silver (111) surface, bare before adsorption, with 4.6 × 10¹⁴ H atoms/cm² adsorbed, removal of one surface atom as Ag(g), 0.86 nm² cell; r2SCAN+rVV10 (remark: not checked against measurements; an upper bound); removal energy (at the easiest site found, with any ligands taken from the surface) 3.96 eV
initially bare 4H-SiC(11-20) slab + 11.2 F nm⁻², removal of one surface atom as SiF4(g), 1.07 nm² cell; RPBE//r2SCAN+rVV10 (remark: not checked against measurements; a rebuilt layer, which a real surface needn't reach; an upper bound); removal energy (at the easiest site found, with any ligands taken from the surface) 2.11 eV
initially bare CoSi2(111), ending in a Si-Co-Si trilayer, after adsorbing 24.6 O per nm², removal of one surface atom as CoO(g), 1.10 nm² cell; RPBE//r2SCAN+rVV10 (remark: not checked against measurements; a rebuilt layer, which a real surface needn't reach; an upper bound; the slab may be too thin); removal energy (at the easiest site found, with any ligands taken from the surface) 6.82 eV
ruthenium (10-10) surface, bare before adsorption, with 4.4 × 10¹⁴ I atoms/cm² adsorbed, removal of one surface atom as Ru(g), 0.92 nm² cell; r2SCAN+rVV10 (remark: not checked against measurements; an upper bound; r2SCAN+rVV10's magnetism here may be an artefact); removal energy (at the easiest site found, with any ligands taken from the surface) 7.88 eV
fluorinated hexagonal La2O3(0001) model with F, restructured, at a HF coverage of 1.7 per nm², removal of one surface atom as LaF3(g), 1.20 nm² cell; HSE06//r2SCAN+rVV10 (remark: not checked against measurements; a rebuilt layer, which a real surface needn't reach; an upper bound); removal energy (at the easiest site found, with any ligands taken from the surface) 4.81 eV
niobium (110) surface, bare before adsorption, with 13.0 × 10¹⁴ Br atoms/cm² adsorbed, removal of one surface atom as NbBr3(g), 0.92 nm² cell; rev-vdW-DF2//r2SCAN+rVV10 (remark: not checked against measurements; a rebuilt layer, which a real surface needn't reach; an upper bound); removal energy (at the easiest site found, with any ligands taken from the surface) 1.02 eV
SrO-terminated tetragonal SrTiO3(001), hydroxylated and reconstructed, with bridging OH (two Sr each) and lattice OH, and F in place of 5.0 OH per nm², removal of one surface atom as SrF2(g), 1.21 nm² cell; HSE06//r2SCAN+rVV10 (remark: not checked against measurements; an upper bound); removal energy (at the easiest site found, with any ligands taken from the surface) 3.51 eV
ZrN(100) slab, initially bare, with I surface coverage of 9.5 atoms per square nanometre, removal of one surface atom as ZrI4(g), 0.84 nm² cell; RPBE//r2SCAN+rVV10 (remark: not checked against measurements; an upper bound); removal energy (at the easiest site found, with any ligands taken from the surface) -4.23 eV
initially bare Rh(100), after adsorbing 10.5 F per nm², removal of one surface atom as RhF3(g), 1.15 nm² cell; r2SCAN+rVV10 (remark: not checked against measurements; an upper bound); removal energy (at the easiest site found, with any ligands taken from the surface) 4.82 eV
gold (100) surface, bare before adsorption, with 17.8 × 10¹⁴ S atoms/cm² adsorbed, removal of one surface atom as Au(g), 1.34 nm² cell; rev-vdW-DF2//r2SCAN+rVV10 (remark: not checked against measurements; a rebuilt layer, which a real surface needn't reach; an upper bound); removal energy (at the easiest site found, with any ligands taken from the surface) 3.65 eV
β-Si3N4(0001) surface with OH and NH densities of 6.0 and 6.0 per nm², after 0.7 HCl per nm² were adsorbed, removal of one surface atom as NH3(g), 1.50 nm² cell; RPBE//r2SCAN+rVV10 (remark: not checked against measurements; an upper bound; the starting surface has a lower form); removal energy (at the easiest site found, with any ligands taken from the surface) 3.28 eV
initially clean cubic TaN(100) after adsorption of 7.8 F atoms per nm², removal of one surface atom as TaF5(g), 0.77 nm² cell; r2SCAN+rVV10 (remark: not checked against measurements; an upper bound; r2SCAN+rVV10's magnetism here may be an artefact; the starting surface has a lower form); removal energy (at the easiest site found, with any ligands taken from the surface) 4.65 eV
6.5 Cl atoms nm⁻² on initially bare Si0.5Ge0.5(100) with p(2×2) buckled dimers, removal of one surface atom as GeCl4(g), 1.23 nm² cell; RPBE//r2SCAN+rVV10 (remark: not checked against measurements; an upper bound; one random arrangement of the alloy); removal energy (at the easiest site found, with any ligands taken from the surface) 5.11 eV
aluminum (100) surface, bare before adsorption, with 6.3 × 10¹⁴ Br atoms/cm² adsorbed, removal of one surface atom as AlBr3(g), 1.27 nm² cell; r2SCAN+rVV10 (remark: not checked against measurements; a rebuilt layer, which a real surface needn't reach; an upper bound); removal energy (at the easiest site found, with any ligands taken from the surface) 1.79 eV
initially clean (10-10) surface of GaN after 4.1 N per nm² have each been replaced by 3 Br, removal of one surface atom as GaBr3(g), 0.99 nm² cell; RPBE//r2SCAN+rVV10 (remark: not checked against measurements; a rebuilt layer, which a real surface needn't reach; an upper bound); removal energy (at the easiest site found, with any ligands taken from the surface) -0.12 eV
InP(110) slab, initially bare, with I surface coverage of 8.2 atoms per square nanometre, removal of one surface atom as PI3(g), 1.47 nm² cell; r2SCAN+rVV10 (remark: not checked against measurements; a rebuilt layer, which a real surface needn't reach; an upper bound); removal energy (at the easiest site found, with any ligands taken from the surface) 4.08 eV